According to HSE06-D3(BJ)//r²SCAN+rVV10, the reaction [C2H3O2]* + RuCpEt(CO)2 → [C2H3O2]Ru(C5H5)Et(CO)* + CO (RuCpEt(CO)2 = dicarbonyl(cyclopentadienyl)(ethyl)ruthenium) at a full inhibitor layer of acetic acid (bound by AcOH + OH* → C2H3O2* + H2O; 0.7 per nm²) on model SiOCH: methylated a-SiO2, 2.8 Si-CH3 nm⁻², 1.4 OH nm⁻² (supercell area of 1.45 nm²) (remark: not checked against measurements; an unconfirmed saddle; one patch of a glass that a learned potential made; the slab may have a lower form) has a transition-state energy relative to the separated reactants of 1.90 eV and an activation barrier relative to the adsorbed state of 2.57 eV.